crystal & system & theory & remark & +1/-1 transition energy with respect to the valence-band top of monoclinic HfO2 [eV] \\
\hline
near-interface H interstitial in the m-HfO2(001)/a-SiO2 stack & 1.5 Å into the amorphous SiO2 from interface 1, bonded to 1 O at charge +1, bonded to 1 Si at charge -1 & r²SCAN & one site in one model; the same calculation in HSE06 missed its lab check & 3.29 \\